Computed values

clean (110) facet of Mo, reaction [C4H9S]* + HfCl4 → Cl* + [C4H9S]HfCl3* at a full inhibitor layer of butanethiol (bound by BuSH → C4H9S* + ½ H2; 5.9 per nm²), less one molecule per cell,, 1.54 nm² cell by r2SCAN+rVV10 → atoms-in-molecules (AIM) charge of the reacting Mo atom at the transition state -0.07 e, atoms-in-molecules (AIM) charge of the reacting S atom at the transition state -0.77 e, atoms-in-molecules (AIM) charge of the reacting Hf atom at the transition state 1.83 e, atoms-in-molecules (AIM) charge of the reacting Cl atom at the transition state -0.68 e